Simulation summary

Cu2MgSiSe2.5S1.5 (Pmn21), random alloy
functional: r2SCAN
average Cu–Se nearest-neighbor distance: 2.42 Å
average Cu–S nearest-neighbor distance: 2.30 Å
average Mg–Se nearest-neighbor distance: 2.58 Å
average Mg–S nearest-neighbor distance: 2.48 Å
average Si–Se nearest-neighbor distance: 2.29 Å
average Si–S nearest-neighbor distance: 2.16 Å

Sr11In7 (Fm-3m), (100) surface, ending in half a plane of Sr over Sr6In4
functional: r2SCAN
work function Φ: 2.61 eV

baddeleyite-type HfO$_{2}$, substitutional N impurity at the O site next to Li at an interstitial site
functional: PBE0
remark: N_O–Li_i(+6) may not be converged; N_O–Li_i(+5) may not be converged
charge-state transition level (6+/5+) referenced to the VBM: 0.95 eV

Y2O2(CN2) (P63/mmc), (10-11) surface, ending in O over N, from the bulk band edges
functional: HSE06
VBM depth below vacuum: 7.19 eV

ZB GaAs, substitutional Se impurity at the As site next to a missing As atom
functional: r2SCAN
remark: the host may rearrange around Se_As–v_As(0); Se_As–v_As can rearrange into a lower defect
charge-state transition level (2+/0) referenced to the VBM: 0.26 eV

SnSiP (Cmcm)
functional: r2SCAN+rVV10
theoretical band gap of the monolayer: 0.00 eV

C (Fd-3m), B on C's site next to a vacancy of C
functional: HSE06
complex binding energy for p-type limit, E$_{F}$ = E$_{v}$ (energy cost of separating the pair): 3.07 eV
complex binding energy for E$_{F}$ = E$_{v}$ + E$_{g}$/2 (energy cost of separating the pair): 1.00 eV
complex binding energy for neutral defects (energy cost of separating the pair): 3.24 eV

tetragonal Ag2 Al1 B1 Se4 (I$\bar{4}$, no. 82), (102)-oriented surface, terminated by 2 Se, with Ag$_{2}$AlBSe beneath, from the bulk band edges
functional: r2SCAN
VBM depth below vacuum: 5.82 eV